{"formula": "Ni2RuAl3", "sg": "P4/mmm", "xc": "DFT-r2SCAN", "width of the photon-energy range with hyperbolic dispersion [eV]": 0.00, "average interband contribution to Im(ε) in the 800–2500 nm range": 27}